Crystal	Case	Functional	Remark	e²Qq/h for ⁶³Cu [MHz]	EFG asymmetry parameter η
gallium phosphide	Cu-for-Ga substitution (CuGa), charge -1, spin 1/2, about C1 symmetry, nucleus: Cu with 4 P at 2.29 to 2.30 Å, part of the defect and with the most spin	HSE	not checked against measurements; rough, as it's sensitive to the k-mesh	-58.0	0.85